DFT-LDA run on AlB2-type NbB2 in P6/mmm, +3.6% shear strain between [11-20] and [0001] finished: minimum optical phonon frequency ω_min at the Γ point (imaginary modes negative) = 423.3 cm-1
SOGGA run on ZnCo2Ga in Fm-3m finished: minimum optical phonon frequency ω_min at the Γ point (imaginary modes negative) = 226.4 cm-1